Calculated properties

When Ag2B2SeTe3 (C2, No. 5) is calculated with DFT-r2SCAN, the static relative permittivity is 11.4. When AgCs2F5 (P4/mmm, No. 123) is calculated with PET-MAD-S 1.6 (machine-learned potential), the elastic stiffness coefficient c44 is 9.84 GPa, the isotropic Poisson ratio (VRH) is 0.303, the longitudinal acoustic velocity (polycrystalline average) is 2.665 km s⁻¹, the shear sound speed (polycrystalline) is 1.418 km s⁻¹ and the θ_D from the mean sound velocity is 168.0 K. We ran DFT-r2SCAN on HgPb4STe4 (R3m, No. 160) (remark: without LO-TO splitting) and found that its highest-frequency Γ mode without LO–TO splitting is 188 cm⁻¹. We ran r2SCAN+rVV10 on Ru2CaP2 (I4/mmm, No. 139) and found that its density of states within about 0.2 eV of the Fermi energy is 0.256 states/eV per atom. We ran PBEsol+DMFT on PdPt2Rh (P4/mmm, No. 123) and found that its largest persistent d-electron local moment in the paramagnet is 0.273 μB, its max. d-shell μ_inst is 1.300 μB and its ratio of the quasiparticle effective mass to the band mass is 1.147. We ran DFT-r2SCAN on Ca3N2 (P63/mmc, No. 194) (remark: without LO-TO splitting) and found that its highest-frequency Γ mode without LO–TO splitting is 523 cm⁻¹. We ran r2SCAN+rVV10 on orthorhombic GeS (Pnma) (+1.5% shear strain between [010] and [100]) and found that its mean nearest-neighbor separation is 2.423 angstrom, its minimum first-shell distance around S is 2.423 angstrom and its longest S bond length in the first coordination shell is 2.438 angstrom. We ran DFT-PBEsol on AlZnHf4N2 (P-6m2, No. 187) and found that its average volume per atom is 15.3 A^3/atom. When Li2HOCl (P4mm) is calculated with PBE0, the calculated lowest direct bandgap is 7.886 eV. We ran MACE-MPA-0 (machine-learned potential) on Sc4S (R-3m, No. 166) and found that its average volume per atom is 22.6 A^3/atom. We ran DFT (LDA) on PbCd2SeS2 (Cm) (remark: doubtful: it includes the strain energy of another functional's geometry) and found that its mixing enthalpy with respect to Imm2 PbCd2S3 and Imm2 PbCd2Se3 is -2.035 meV/atom. We ran SCAN+rVV10 on alpha-SnS (Pnma, No. 62) (-2.25% [010] uniaxial strain, lateral dimensions fixed) and found that its uniaxial stress (tension positive) is -1.899 GPa.